Computed values

self-trapped holes (a peroxide at charge +2) in amorphous In-Ga oxide (In:Ga = 1:5), on atoms within a few Å of an O site at the top of the valence band, originally bonded to Ga at 1.77 Å, Ga at 1.78 Å by r²SCAN (remark: a learned potential made the glass; not checked against measurements, and a related check on crystals missed; one site in one model) => (+2/0) transition level below the conduction band 1.80 eV, (+2/0) transition level above the valence band 0.19 eV
Cl on O's site in amorphous In-Zn oxide (In:Zn = 1:5), at an O site originally bonded to Zn at 1.96 Å, Zn at 1.99 Å, Zn at 2.01 Å, Zn at 2.09 Å by DD-PBE0 (remark: a learned potential made the glass; not checked against measurements; one site in one model; one of its charges may have a lower form; the ion has left its site, so it's more like an interstitial near a neutral vacancy; includes a lasting rearrangement of the glass) => (+1/−1) transition level below the conduction band -0.96 eV
O interstitial in amorphous Ga₂O₃, at a site where it rests at charge 0 as a peroxide ion, with O bonded to Ga at 1.93 Å, Ga at 1.95 Å, and O bonded to Ga at 1.93 Å by HISS (remark: a learned potential made the glass; not checked against measurements, and a related check on crystals missed; one site in one model; includes a lasting rearrangement of the glass) => (0/−2) transition level below the conduction band 2.06 eV, (0/−2) transition level above the valence band 2.67 eV
F on O's site in amorphous Ga-Zn oxide (Ga:Zn = 1:5), at an O site originally bonded to Zn at 1.82 Å, Zn at 2.05 Å, Zn at 2.12 Å, Zn at 2.18 Å by HISS (remark: a learned potential made the glass; not checked against measurements; one site in one model; one of its charges may have a lower form) => (+1/−1) transition level below the conduction band -0.12 eV
interstitial oxygen in low-density amorphous InGaZnO₄ (5.53 g/cm³), at a site where it rests at charge 0 as a peroxide ion, with O bonded to Zn at 1.89 Å, In at 2.10 Å, and O bonded to Ga at 1.88 Å, Zn at 2.13 Å by r²SCAN (remark: a learned potential made the glass; not checked against measurements, and a related check on crystals missed; the RPA puts such levels lower in energy; one site in one model) => (0/−2) transition level below the conduction band 0.96 eV
O at an interstitial site in amorphous Ga-Zn oxide (Ga:Zn = 1:1 at. ratio), mean over sites by HSE06 (remark: a learned potential made the glass; not checked against measurements, and a related check on crystals missed; the RPA puts such levels lower in energy) => (0/−2) transition level below the conduction band 1.45 eV
O vacancy filled by one H in amorphous In-Ga-Sn oxide, In:Ga:Sn atomic ratio 4:1:1, mean over sites by DD-PBE0 (remark: a learned potential made the glass; not checked against measurements; some of its traps are shallow in r2SCAN, and may ionise in a larger cell; leaves out sites that trap nothing; at some sites another trap is over 1 eV lower) => (+1/−1) transition level below the conduction band -0.60 eV, position of the +1/-1 charge-state transition below the conduction band bottom, once each charge state has taken any downhill hop -0.82 eV
oxygen interstitial defect in amorphous In-Ga-Zn oxide of metal composition In:Ga:Zn = 3:1:1, at a site where it rests at charge 0 as a peroxide ion, with O bonded to In at 2.26 Å, In at 2.29 Å, In at 2.31 Å, and O bonded to In at 2.27 Å, In at 2.28 Å by r²SCAN (remark: a learned potential made the glass; not checked against measurements, and a related check on crystals missed; the RPA puts such levels lower in energy; one site in one model; includes a lasting rearrangement of the glass) => (0/−2) transition level below the conduction band 0.11 eV
interstitial H in amorphous In-Sn-Zn oxide (In:Sn:Zn = 4:1:1), 150-atom sample no. 5 by r²SCAN (remark: a learned potential made the glass; not checked against measurements; the RPA puts such levels lower in energy; the trap may ionise in a larger cell) => energy of the conduction band minimum relative to the (+1/-1) transition level, between each charge state's most favourable site -1.03 eV
2H-MoS₂ (P6₃/mmc), C-for-Mo substitution (CMo) by HSE06 (remark: a charge may not be stable) => (−1/−2) double acceptor level below the conduction band 0.18 eV